Within PBEsol+SOC, the (110) surface of CrRh4 (I4/m) (4.2 Å film) is found to have a surface energy of 3.02 J/m².
Within r2SCAN meta-GGA, Y-site Lu (Lu$_{\mathrm{Y}}$) in ThSi2-type yttrium disilicide (I4$_1$/amd, no. 141) (1 out of 10) is found to have an a-axis length of 3.931 Å, a lattice parameter c of 14.81 Å, a ⟨d⟩ from the doped site to its 12 NNs of 3.060 Å and a volume change per atom of -0.201 %.